Computed values

Formula	Space group	System	Method	Result
SrCa3Ge2O8	Amm2	-	MACE-MPA-0 (machine-learned potential)	ΔEf -2.58 eV/atom
Au2Ag3	R-3m, No. 166	-	r2SCAN+SOC	ΔEf -0.05 eV/atom
Pt9Zn2Sn	P4/mmm, No. 123	Ni-on-Pt substitution (site 1 of 4), site fraction 1/18	r2SCAN+rVV10	substitution energy 0.24 eV
ScRu2Ga2(100)	P4/mbm, No. 127	10.6 Å thick film	MACE-MPA-0 (machine-learned potential)	E_surf 1.92 J/m²